Computed values

compound & case & measured & method & Tr(κL)/3 at 300 K from DFT (r2SCAN) and the Boltzmann transport equation [W/m-K] & lowest directional κL at 300 K (r2SCAN, phonon BTE) [W/m-K] & κL anisotropy (max/min) at 300 K from the r²SCAN phonon BTE & mean ratio of phonon line width to phonon frequency at 300 K (DFT-BTE, r2SCAN) [%] & off-diagonal share of the lattice thermal conductivity at 300 K from r2SCAN Boltzmann transport [%] & average lattice thermal conductivity at 300 K for a grain size of 20 nm (r2SCAN) [W/m-K] \\
\hline
zircon (ZrSiO4) & temperature: 300, grain: 20 & thermal conductivity 6 W/(m K) (zircon) & Boltzmann equation in r2SCAN & 21.49 & 20.16 & 1.20 & 0.89 & 1.68 & 7.4 \\